formula, symmetry, theory, result
CmZrO4, "R-3m, No. 166", r²SCAN, E_hull 55 meV atom⁻¹; cohesive energy (E_coh) 6.80 eV per atom; volumetric mass density 9.25 g/cm3; M_tot 0.00 μB per formula unit; formation energy E_f calculated with spin–orbit coupling (SOC) -3.356 eV per atom
Cs6RaBr8, "R-3, No. 148", r2SCAN+rVV10, calculated bandgap 4.61 eV
NiIrPt2, "Cmmm, No. 65", r²SCAN, average interband dielectric loss factor ε″ over the 800–2500 nm band 58
Cu5Sb, Cmmm, r²SCAN, C11 181 GPa; C12 114 GPa; C13 103 GPa; C22 156 GPa; C23 113 GPa; C33 180 GPa
Rb3CaNi2F9, "P-3m1, No. 164", r2SCAN+U, E_hull 2 meV atom⁻¹; volumetric mass density 4.39 g/cm3
Y2CuSn, "P21/m, No. 11", r²SCAN, mean Bader basin volume V_Bader of Y 18.4 Å³; mean Bader basin volume V_Bader of Cu 25.3 Å³; mean Bader basin volume V_Bader of Sn 37.0 Å³
RbPbCuS2, "P2/c, No. 13", r2SCAN+rVV10, density-of-states mass of conduction electrons 0.53 m_e; 300 K effective density of conduction-band states NC 9.7e+18 per cm³; E_CB2 − E_CB1 0.70 eV; mh 1.0 m_e; hole DOS mass mdh 1.7 m_e; effective density of states for holes at T = 300 K 5.3e+19 per cm³
C15H14BrNO2, "P-1, No. 2", HSE06, calculated direct band gap 4.43 eV; calculated electronic band gap Eg with SOC included 4.10 eV